r2SCAN run on FeCoCu (P3m1, no. 156) (remark: doubtful: it includes the strain energy of another functional's geometry) finished: formation energy per atom = 0.15 eV/atom
r2SCAN run on LuBiAl2O6 (Fm-3m, no. 225) finished: formation energy per atom = -2.75 eV/atom
r²SCAN+D3(BJ)-ATM run on ScInO3 (R3c) finished: formation energy per atom = -2.85 eV/atom
PBE+D3(BJ) run on SnReS3Te (P3m1, no. 156) finished: formation energy per atom = -0.20 eV/atom
PBE run on CoCu5 (P4/mmm, no. 123) finished: formation energy per atom = 0.06 eV/atom
PBEsol run on La2CrFeO6 (R-3, no. 148) (remark: doubtful) finished: formation energy per atom = -2.55 eV/atom
MACE-MPA-0 (machine-learned potential) run on GaAlO3 (R32) finished: formation energy per atom = -2.57 eV/atom
MACE-MPA-0 (machine-learned potential) run on Sb2AlNP2 (P3m1, no. 156) (remark: doubtful: it relaxed to a cell whose proportions differ from the given one's by over 8%) finished: formation energy per atom = 0.09 eV/atom
PBE run on InGaSe3 (P63/mmc, no. 194) finished: formation energy per atom = -0.38 eV/atom
PBEsol run on ordered Ga0.75Al0.25Bi (R3m, no. 160) finished: formation energy per atom = 0.07 eV/atom
PBE run on Hf2VC3 (I4/mmm, no. 139) (remark: doubtful: it includes the strain energy of another functional's geometry) finished: formation energy per atom = -0.67 eV/atom
LAK run on CdPbSSe (Pmm2, no. 25) finished: formation energy per atom = -0.68 eV/atom
PBE run on LaAlGe (I41md, no. 109) finished: formation energy per atom = -0.72 eV/atom
MACE-MPA-0 (machine-learned potential) run on YInGaN3 (C2/m) finished: formation energy per atom = -0.44 eV/atom
PBE+D3(BJ) run on BiSbS3, sheet (remark: doubtful: it includes the strain energy of another functional's geometry) finished: formation energy per atom = -0.31 eV/atom
PBE run on PdFeCo3Ni3 (P4mm, no. 99) finished: formation energy per atom = 0.01 eV/atom
PET-OMAD-S (machine-learned potential) run on AgSn2SbBr8 (P4mm, no. 99) (remark: doubtful: it includes the strain energy of another functional's geometry) finished: formation energy per atom = -0.56 eV/atom
r2SCAN run on PbGe7 (Amm2) finished: formation energy per atom = 0.12 eV/atom
LAK run on Pb3Zr2S7 (I4/mmm, no. 139) (remark: doubtful: it includes the strain energy of another functional's geometry) finished: formation energy per atom = -1.09 eV/atom
PBE run on Heusler Ni2MgIn finished: formation energy per atom = -0.15 eV/atom
r2SCAN run on ordered Na0.5Li0.5TaSe3 (Cmmm, no. 65) finished: formation energy per atom = -0.82 eV/atom
r2SCAN run on ordered RuSn0.75Si0.25 (R3, no. 146) finished: formation energy per atom = -0.12 eV/atom
PBE run on PbFe2SnO6 (P4/mmm, no. 123) finished: formation energy per atom = -1.09 eV/atom
LAK run on Ti2VWSi8 (C222, no. 21) (remark: doubtful: it includes the strain energy of another functional's geometry) finished: formation energy per atom = -0.34 eV/atom